Simulation summary

crystal & symmetry & theory & remark & Hill shear modulus [GPa] & Young's modulus (Voigt–Reuss–Hill average) [GPa] & elastic constant C11 [GPa] & elastic constant C12 [GPa] & elastic constant C13 [GPa] & elastic constant C33 [GPa] \\
\hline
CrPd3Cu3 & P63/m & PET-OMat-S (machine-learned potential) & not the ground state & 37.20 & 102.6 & 198.5 & 134.0 & 91.11 & 241.8 \\